BaPbZr2O6 in Pmm2, +3% biaxial strain in the (001) plane, other dimensions held / vdW-DF / strain energy per atom: 24.56 meV/atom / average in-plane normal stress (+ tensile, − compressive): 7.745 GPa